Simulation summary

We ran LAK on r2SCAN geometries on an O atom (bonded to 2 In and 1 Zn; 3.49 Å from the defect) at interstitial H (charge -1; as a hydroxyl; nearest metals Zn at 2.5 Å, In at 2.7 Å, In at 2.7 Å, Zn at 3.1 Å and In at 3.3 Å) in underdense amorphous InGaZnO4 of density 5.24 g/cm³ (remark: such values missed their lab check; a learned potential made the glass; it may ionize in a larger cell; metals trap two of the electrons, and in HSE06 such forms are almost never as stable as charge +1; includes a lasting rearrangement of the glass) and found that its quadrupole coupling C_Q of ¹⁷O is 5.42 MHz.